Calculated properties

TiSi in Pnma, Be diffusion by exchange with a vacancy, substituting for Si, with an Si vacancy partner, cell setting b < c < a; PBEsol on r2SCAN geometries (remark: not checked against measurements); solute–vacancy binding enthalpy at 0 K (positive when the pair is bound): -0.08 eV
NiAl in Pm-3m, Bi migration by the vacancy mechanism, on Al's site, paired with a vacancy of Al; PBEsol on r2SCAN geometries (remark: not checked against measurements; in the lowest pair an atom of Ni has filled the Al vacancy and left its own site empty); solute–vacancy binding enthalpy at 0 K (positive when the pair is bound): 0.94 eV
NbSi2 in P6222, Zn diffusion by exchange with a vacancy, substitutional on the Si site, paired with V_Si; optB86b-vdW on r2SCAN geometries (remark: not checked against measurements); solute–vacancy binding enthalpy at 0 K (positive when the pair is bound): -0.01 eV
RuSi in Pm-3m, Y diffusion by exchange with a vacancy, substitutional on the Ru site, paired with V_Ru; RPBE on r2SCAN geometries (remark: not checked against measurements; may not be converged with the cell's size; the host rearranges differently round the pair and the lone vacancy); solute–vacancy binding enthalpy at 0 K (positive when the pair is bound): 0.49 eV
Ti2AlC in P63/mmc, Bi diffusion by exchange with a vacancy, substitutional on the Al site, paired with V_Al; RPBE on r2SCAN geometries (remark: not checked against measurements); solute–vacancy binding enthalpy at 0 K (positive when the pair is bound): 0.25 eV
ZrN in Fm-3m, Fe migration by the vacancy mechanism, on N's site, paired with a vacancy of N; optB86b-vdW on r2SCAN geometries (remark: not checked against measurements); solute–vacancy binding enthalpy at 0 K (positive when the pair is bound): 0.02 eV
PtAl2 in Fm-3m, Be diffusion by exchange with a vacancy, substitutional on the Al site, paired with V_Al; r2SCAN (remark: not checked against measurements); solute–vacancy binding enthalpy at 0 K (positive when the pair is bound): 0.01 eV
TiSi2 in Cmcm, W diffusion by exchange with a vacancy, Ti-site substitution plus Ti vacancy, a < c < b cell convention; r2SCAN (remark: not checked against measurements); solute–vacancy binding enthalpy at 0 K (positive when the pair is bound): 0.30 eV
Ru2Al3 in I4/mmm, Ti diffusion by exchange with a vacancy, substitutional on the Ru site, paired with V_Ru; PBEsol on r2SCAN geometries (remark: not checked against measurements; a structure wasn't relaxed in its final electronic state); solute–vacancy binding enthalpy at 0 K (positive when the pair is bound): 0.02 eV
TaN in P-6m2, Cd diffusion by exchange with a vacancy, substitutional on the N site, paired with V_N; r2SCAN (remark: not checked against measurements; may not be converged with the cell's size; a structure wasn't relaxed in its final electronic state; the host rearranges differently round the pair and the lone vacancy); solute–vacancy binding enthalpy at 0 K (positive when the pair is bound): 0.90 eV
NiSi2 in Fm-3m, In migration by the vacancy mechanism, on Si's site, paired with a vacancy of Si; optB86b-vdW on r2SCAN geometries (remark: not checked against measurements); solute–vacancy binding enthalpy at 0 K (positive when the pair is bound): 0.15 eV
OsAl in Pm-3m, In diffusion by exchange with a vacancy, substitutional on the Os site, paired with V_Os; PBEsol on r2SCAN geometries (remark: not checked against measurements); solute–vacancy binding enthalpy at 0 K (positive when the pair is bound): 0.24 eV
NbN in P-6m2, In migration by the vacancy mechanism, on N's site, paired with a vacancy of N; optB86b-vdW on r2SCAN geometries (remark: not checked against measurements); solute–vacancy binding enthalpy at 0 K (positive when the pair is bound): 0.67 eV
Nb4N3 in I4/mmm, Ca diffusion by exchange with a vacancy, substitutional on the Nb site, paired with V_Nb; r2SCAN (remark: not checked against measurements); solute–vacancy binding enthalpy at 0 K (positive when the pair is bound): 0.07 eV
MoN in Pnma, Rh diffusion by exchange with a vacancy, substituting for Mo, with an Mo vacancy partner, cell setting b < c < a; PBEsol on r2SCAN geometries (remark: not checked against measurements; the perfect host can distort, which makes this less sure); solute–vacancy binding enthalpy at 0 K (positive when the pair is bound): 0.32 eV
Ti in P63/mmc, Ni diffusion by exchange with a vacancy, substitutional on the Ti site, paired with V_Ti; RPBE on r2SCAN geometries (remark: not checked against measurements); solute–vacancy binding enthalpy at 0 K (positive when the pair is bound): 0.07 eV
Ta2C in P-3m1, Zn diffusion by exchange with a vacancy, substitutional on the Ta site, paired with V_Ta; optB86b-vdW on r2SCAN geometries (remark: not checked against measurements); solute–vacancy binding enthalpy at 0 K (positive when the pair is bound): 0.83 eV
NbC in Fm-3m, Pt diffusion by exchange with a vacancy, substitutional on the C site, paired with V_C; PBEsol on r2SCAN geometries (remark: not checked against measurements; the ideal crystal is unstable in this method); solute–vacancy binding enthalpy at 0 K (positive when the pair is bound): 0.01 eV
RhSi in Pnma, V migration by the vacancy mechanism, on Rh's site, paired with a vacancy of Rh, axes b < a < c; optB86b-vdW on r2SCAN geometries (remark: not checked against measurements); solute–vacancy binding enthalpy at 0 K (positive when the pair is bound): 0.22 eV
Ni2Si in Pnma, W diffusion by exchange with a vacancy, substitutional on the Ni site, paired with a Ni vacancy, b < a < c setting; RPBE on r2SCAN geometries (remark: not checked against measurements); solute–vacancy binding enthalpy at 0 K (positive when the pair is bound): 0.14 eV
Ta2N in P-31m, Rh diffusion by exchange with a vacancy, substitutional on the Ta site, paired with V_Ta; r2SCAN (remark: not checked against measurements); solute–vacancy binding enthalpy at 0 K (positive when the pair is bound): 0.41 eV
RuAl in Pm-3m, Sb diffusion by exchange with a vacancy, initial configuration Sb on Ru site plus V(Ru), ground-state pair has Sb shifted to the Al site; r2SCAN (remark: not checked against measurements; may not be converged with the cell's size; the host rearranges differently round the pair and the lone vacancy); solute–vacancy binding enthalpy at 0 K (positive when the pair is bound): 0.65 eV
NbB2 in P6/mmm, Mo diffusion by exchange with a vacancy, substitutional on the Nb site, paired with V_Nb; PBEsol on r2SCAN geometries (remark: not checked against measurements); solute–vacancy binding enthalpy at 0 K (positive when the pair is bound): 0.07 eV
WSi2 in I4/mmm, Fe migration by the vacancy mechanism, on W's site, paired with a vacancy of W; optB86b-vdW on r2SCAN geometries (remark: not checked against measurements; may not be converged with the cell's size); solute–vacancy binding enthalpy at 0 K (positive when the pair is bound): 0.13 eV